Computed values

DFT-PBEsol gives MnFePtNi5 [P4/mmm] (-2% biaxial strain in the (100) plane) a calculated band gap E_g of 0.00 eV.

PBE+rVV10L predicts that PdNi3Ge2Si2 [Pm, No. 6] (under biaxial strain of +2.4% in the (100) plane) has a DOS near E_F (about ±0.2 eV) of 0.336 states/eV per atom and an average in-plane stress (tensile positive) of 4.861 GPa.